Simulation summary

α-cristobalite SiO2(101) with 4.9 single silanols per nm², band of the bend of OH bonded to Si (mixed with the motion of the slab's own bonds; Si-O stretch of OH bonded to Si; the higher in wavenumber of 2 such; 3 modes per cell) at the reacting site before the step O-H* + Mo(NtBu)2(NMe2)2 → O-Mo(NtBu)2(NMe2)* + HNMe2, 1.6 nm² cell; r2SCAN+rVV10 (remark: such values missed their lab check in r2SCAN+rVV10); intensity-weighted mean harmonic frequency: 977 cm^-1
adsorbate-free Si(001)-(2x1), band of the symmetric C-H stretch of CH3 bonded to Si (one mode per cell) at the reacting site after the step SiH3CH3(g) → SiH2CH3* + H* (at the two atoms of one dimer (bare Si and bare Si)), cell area 2.4 nm²; rev-vdW-DF2 (remark: the product may have lower forms); harmonic vibrational frequency: 2938 cm^-1